Computed values

Within r2SCAN meta-GGA, BaMgIn2 in R-3m is found to have a Ba 5d projected DOS at the Fermi level (states/eV per Ba atom) of 0.90, an In 5s projected DOS at the Fermi level (states/eV per In atom) of 0.029 and an In 5p projected DOS at the Fermi level (states/eV per In atom) of 0.45. Within r2SCAN meta-GGA, Am4Se7S in P1 is found to have an Am 6d projected DOS at the Fermi level (states/eV per Am atom) of 0.13, an Am 5f projected DOS at the Fermi level (states/eV per Am atom) of 1.96, a Se 4p projected DOS at the Fermi level (states/eV per Se atom) of 0.38 and a S 3p projected DOS at the Fermi level (states/eV per S atom) of 0.36. Ir3Zn in I4/mmm was studied in r2SCAN meta-GGA, where its Ir 5d projected DOS at the Fermi level (states/eV per Ir atom) equals 0.58 and its Zn 3d projected DOS at the Fermi level (states/eV per Zn atom) equals 0.020. Within r2SCAN meta-GGA, BaSc2Ni9 in R-3m is found to have a Ba 5d projected DOS at the Fermi level (states/eV per Ba atom) of 0.42, a Sc 3d projected DOS at the Fermi level (states/eV per Sc atom) of 0.41 and a Ni 3d projected DOS at the Fermi level (states/eV per Ni atom) of 0.81. Within r2SCAN meta-GGA, ScPd14Te in P4/mmm is found to have a Sc 3d projected DOS at the Fermi level (states/eV per Sc atom) of 0.17, a Pd 4d projected DOS at the Fermi level (states/eV per Pd atom) of 0.90, a Te 5s projected DOS at the Fermi level (states/eV per Te atom) of 0.10 and a Te 5p projected DOS at the Fermi level (states/eV per Te atom) of 0.37. Within r2SCAN meta-GGA, HfPt2Au in P4/mmm is found to have a Hf 5d projected DOS at the Fermi level (states/eV per Hf atom) of 0.33, a Pt 5d projected DOS at the Fermi level (states/eV per Pt atom) of 0.12 and an Au 5d projected DOS at the Fermi level (states/eV per Au atom) of 0.034. Hf4C3N in R-3m was studied in r2SCAN meta-GGA, where its Hf 5d projected DOS at the Fermi level (states/eV per Hf atom) equals 0.18, its C 2p projected DOS at the Fermi level (states/eV per C atom) equals 0.10 and its N 2p projected DOS at the Fermi level (states/eV per N atom) equals 0.062. Hf4WIn3 in P4/mmm was studied in r2SCAN meta-GGA, where its Hf 5d projected DOS at the Fermi level (states/eV per Hf atom) equals 0.96, its W 5d projected DOS at the Fermi level (states/eV per W atom) equals 0.63, its In 5s projected DOS at the Fermi level (states/eV per In atom) equals 0.042 and its In 5p projected DOS at the Fermi level (states/eV per In atom) equals 0.25.